DFT-r2SCAN predicts that ZnAuLa2Si2 in P-6m2 has an average volume per atom of 23.2 Å³/atom. DFT-r2SCAN gives Au2CuAl in C2/m an unscreened free-electron (Drude) plasma energy of 8.03 eV, a lowest of the three principal unscreened plasma energies of 7.63 eV, a localised surface plasmon Q factor (−ε1/ε2) for 633 nm light of 0.87, a solar absorptance at zero transmittance of 25 %, a T_vis of a 10 nm film of 33 % and a hyperbolic bandwidth of 0.00 eV.